First-principles data

ωB97X-D3(BJ) gives the ligand-exchange pathway from Sn(CH3)4 + Si2H6 to SnH(CH3)3 + CH3SiH2SiH3 in the gas phase an activation entropy at 298 K and 1 bar (from separated reactants, singlet path) of -156.3 J/(mol K) and a zero-point contribution to the activation enthalpy (from separated reactants, singlet path) of 5.2 kJ/mol. HISS predicts that F on O's site next to a vacancy of O in α-Al2O3 [R-3c] (net spin 0 μB at charge -1 and 1 μB at charge -2) (remark: the same atoms are lower as another defect; such values missed their lab check) has an emission width at 0 K (hole capture at charge -2) of 0.74 eV. rev-vdW-DF2 predicts that adsorbed CH2CC → adsorbed CHCC + adsorbed H on θ-CuAl2(101) with Al/Cu termination (remark: this method missed its lab check; the surface itself rearranges; the barrier may be far too high, as the path may not begin at the reactant's lowest pose) has an activation barrier from the adsorbed reactant of 1.46 eV. rev-vdW-DF2 gives the reaction 7/2 [Al(N(CH3)2)3]2(g) + ZrBr4(g) → ZrAl3(s) + 4 Al(N(CH3)2)2Br(g) + 13 CH3NCH2(g) + 13/2 H2(g) (remark: this method missed its lab check, putting depositions too far uphill) an electronic reaction energy of 24.55 eV, a reaction free energy with each gas at 1 bar (200 °C) of 7.38 eV, a reaction free energy with each gas at 1 bar (300 °C) of 4.33 eV and a reaction free energy with each gas at 1 bar (400 °C) of 1.26 eV. DD-PBE0 on HSE06 geometries predicts that Pt(Zr) in monoclinic zirconia [P21/c, monoclinic] (charge -1, spin 1/2, about C1 symmetry, nucleus: Zr with 7 O at 1.99 to 2.32 Å, 3.97 Å from the atom with the most spin) (remark: hardly checked against measurements for such a metal; this charge is never the stable one; the isotropic part lacks core polarization) has an axial ⁹¹Zr hyperfine coupling b (A∥ = a + 2b) of -1.31 MHz. r2SCAN-D4//ωB97X-D3(BJ) predicts that the bimolecular gas-phase abstraction step GeH3 + MoCl5 → GeH3Cl + MoCl4 (remark: the same calculation in ωB97M-V missed its lab check on transition metals' reaction enthalpies) has a reaction enthalpy at 298 K of -199.0 kJ/mol. DD-PBE0 on HSE06 geometries predicts that the W(Hf)-La(Hf) complex in m-hafnium oxide (charge 0, spin 1/2, about C1 symmetry, nucleus: La with 7 O at 2.25 to 2.44 Å, part of the defect, 3.36 Å from the atom with the most spin) (remark: hardly checked against measurements for such a metal; the isotropic part lacks core polarization) has an isotropic ¹³⁹La hyperfine coupling a of 14.3 MHz and an axial ¹³⁹La hyperfine coupling b (A∥ = a + 2b) of 1.39 MHz. harmonic transition-state theory on rev-vdW-DF2 gives Ir–CH2CHCH2 bond cleavage in adsorbed Ir(CH2CHCH2), giving Ir* + CH2CHCH2*, on Ir(100) (remark: this method missed its lab check on barriers; an earlier saddle may be higher) a log10 of the forward rate constant in s⁻¹ (200 °C) of 7.9, a log10 of the forward rate constant in s⁻¹ (300 °C) of 8.8, a log10 of the forward rate constant in s⁻¹ (400 °C) of 9.4 and a log10 of the backward rate constant in s⁻¹ (300 °C, per site at unit coverages) of 8.7.